Calculated properties

| Formula | Space group | Method | Bulk modulus K [GPa] |
|---|---|---|---|
| Nb3Sb2 | I4/mmm, no. 139 | r²SCAN | 68 |